DFT results

1. Mg8SiSn3, (111) film, about 12 Å thick, with Zn for the outermost Mg: HISS+SOC calculated band gap 0.23 eV
2. Ba2PdAu6Si (space group R-3m), (11-20) surface plane, 9.9 Å film: DFT-HSE06 calculated band gap 0.00 eV
3. AuNiSb (space group F-43m), (110) surface plane, 6.4 Å film: PBEsol+DMFT calculated band gap 0.00 eV
4. Ru2CoNiGe4 (space group Cm), (010) surface plane, 3.7 Å film: HSEsol calculated band gap 0.00 eV